$\mathrm{V_{N}}$–$\mathrm{Ca_{Ga}}$ in α-GaN (charge +1, spin 1/2, about Cs symmetry, nucleus: Ga with 4 N at 1.93 to 2.03 Å, 6.27 Å from the atom with the most spin) was studied in DD-PBE0 on HSE06 geometries (remark: rough, as it's sensitive to the k-mesh; the isotropic part lacks core polarization), where its A$_{iso}$(⁶⁹Ga) equals 13.7 MHz and its dipolar hyperfine coupling T(⁶⁹Ga) (A∥ = A$_{iso}$ + 2T) equals 1.02 MHz.